First-principles data

According to PBE, WMoO6 [Cmm2] (+3% strain applied along the [001] axis) has a total energy per atom referenced to zero strain of 2.175 meV per atom and a σ_uniaxial (tensile > 0) of 1.671 GPa.

At the optB88-vdW level, Hf2ZrSe5Te [Cm] (-1.5% biaxial strain in the (100) plane) shows a total energy per atom referenced to zero strain of 2.858 meV per atom and a direction-averaged in-plane stress σip (positive for tension) of -1.061 GPa.

According to revPBE, tantalum pentoxide [Cmmm] ((001) biaxial strain, ε = +1.5%) has a total energy per atom referenced to zero strain of 10.19 meV per atom and a direction-averaged in-plane stress σip (positive for tension) of 7.335 GPa.

At the PET-MAD-S 1.6 (machine-learned potential) level, hafnium oxide [P4_2/nmc] ((001) biaxial strain, ε = +3%) shows a total energy per atom referenced to zero strain of 36.32 meV per atom and a direction-averaged in-plane stress σip (positive for tension) of 16.75 GPa.

According to SevenNet-0 (machine-learned potential), cubic SrVO3 [Pm-3m] (+1% biaxial strain in the (111) plane, other dimensions held) has a total energy per atom referenced to zero strain of 2.281 meV per atom and a direction-averaged in-plane stress σip (positive for tension) of 3.016 GPa.

According to SevenNet-0 (machine-learned potential), YRe2SiC [Cmcm] (+1% strain applied along the [001] axis) has a total energy per atom referenced to zero strain of 0.598 meV per atom and a σ_uniaxial (tensile > 0) of 1.175 GPa.

At the PET-OMAD-S (machine-learned potential) level, Pd2GeSi [Pmc2_1] ((001) in-plane biaxial strain of +3%, no out-of-plane cell relaxation) shows a total energy per atom referenced to zero strain of 24.53 meV per atom and a direction-averaged in-plane stress σip (positive for tension) of 7.979 GPa.

At the PBE level, InGa4P3As2 [R3m] (+3% strain applied along the [0001] axis) shows a total energy per atom referenced to zero strain of 7.968 meV per atom and a σ_uniaxial (tensile > 0) of 3.670 GPa.

At the LDA level, gamma-gallium selenide [R3m] ((0001) biaxial strain, ε = +1%) shows a total energy per atom referenced to zero strain of 1.683 meV per atom and a direction-averaged in-plane stress σip (positive for tension) of 1.153 GPa.

At the PBEsol level, TaNbP2 [Imm2] (uniaxial [100] strain of +1%, laterally clamped) shows a total energy per atom referenced to zero strain of 1.626 meV per atom and a σ_uniaxial (tensile > 0) of 3.294 GPa.

According to SevenNet-l3i5 (machine-learned potential), ThCr2Si2-type LaCo2P2 ((110) biaxial strain, ε = +1%) has a total energy per atom referenced to zero strain of 1.671 meV per atom and a direction-averaged in-plane stress σip (positive for tension) of 1.661 GPa.

At the PET-MAD-S 1.6 (machine-learned potential) level, Sc3YIn2Ga3N9 [P31m] (-1% strain applied along the [1-100] axis) shows a total energy per atom referenced to zero strain of 0.795 meV per atom and a σ_uniaxial (tensile > 0) of -2.240 GPa.

At the WC level, lead titanate [P4mm] ((100) biaxial strain, ε = +2.4%) shows a total energy per atom referenced to zero strain of 7.895 meV per atom and a direction-averaged in-plane stress σip (positive for tension) of 4.054 GPa.

According to PET-MAD-S 1.6 (machine-learned potential), Sn2Si6C7Ge [P3m1] ((0001) biaxial strain, ε = -1%) has a total energy per atom referenced to zero strain of 2.996 meV per atom and a direction-averaged in-plane stress σip (positive for tension) of -3.769 GPa.

At the PET-MAD-S 1.6 (machine-learned potential) level, Ta3Nb2Ru5 [P4/mmm] (-3% biaxial strain in the (110) plane, other dimensions held) (remark: doubtful: it relaxed to a cell whose proportions differ from the given one's by over 8%) shows a total energy per atom referenced to zero strain of 41.89 meV per atom and a direction-averaged in-plane stress σip (positive for tension) of -15.59 GPa.

At the PET-OMat-S (machine-learned potential) level, Al6As2PSb3 [Cm] (+1.5% shear strain between [100] and [010]) shows a total energy per atom referenced to zero strain of 0.606 meV per atom and a stress in shear of 0.508 GPa.

According to PBE+D3(BJ), Sn3S4Se2 [P3m1] ((0001) biaxial strain, ε = +3.6%) has a total energy per atom referenced to zero strain of 22.44 meV per atom and a direction-averaged in-plane stress σip (positive for tension) of 4.112 GPa.

At the MACE-MPA-0 (machine-learned potential) level, Lu2ScInN4 [I-4m2] ((110) biaxial strain, ε = -1.5%) shows a total energy per atom referenced to zero strain of 7.990 meV per atom and a direction-averaged in-plane stress σip (positive for tension) of -6.875 GPa.

According to PBE, LuGaO3 [P6_3/mmc] ((0001) in-plane biaxial strain of +1%, no out-of-plane cell relaxation) has a total energy per atom referenced to zero strain of 2.599 meV per atom and a direction-averaged in-plane stress σip (positive for tension) of 3.630 GPa.

At the GFN1-xTB (tight binding) level, Sn2Si4CGe5 [P1] (+1.5% [001]/[010] shear strain) shows a total energy per atom referenced to zero strain of 0.548 meV per atom and a stress in shear of 0.533 GPa.

At the SevenNet-0 (machine-learned potential) level, Cd2SeSO8 [Pm] ((001) biaxial strain, ε = +1%) shows a total energy per atom referenced to zero strain of 0.786 meV per atom and a direction-averaged in-plane stress σip (positive for tension) of 0.912 GPa.

According to PET-OMat-S (machine-learned potential), Sr2VNbO6 [P4/mmm] ((001) biaxial strain, ε = -0.75%) has a total energy per atom referenced to zero strain of 1.556 meV per atom and a direction-averaged in-plane stress σip (positive for tension) of -2.546 GPa.

According to PBEsol, HfZrSi2O8 [I-4m2] ((001) biaxial strain, ε = -4.5%) (remark: doubtful) has a total energy per atom referenced to zero strain of 62.69 meV per atom.

According to PBE+D3(BJ), Sn2S3Se [P2_1/m] ((001) in-plane biaxial strain of -2.25%, no out-of-plane cell relaxation) has a total energy per atom referenced to zero strain of 11.96 meV per atom and a direction-averaged in-plane stress σip (positive for tension) of -3.772 GPa.